First-principles data

Crystal; Case; Method; Remark; Energy relative to AbA Bc stacking [meV per unit cell]; Perpendicular distance between facing atomic planes of neighbouring layers [Å]; ΔV (top vacuum − bottom vacuum) [mV]
a parallel bilayer of boron phosphide on WS2 with its upper layer shifted 1/6 of the cell's long diagonal from AbA Ab stacking; sites lettered from the bottom, anions in capitals, strained to a common lattice, AbA Bc is at 1/3; r2SCAN+rVV10; not checked against measurements; 28.27; 3.580; 94.8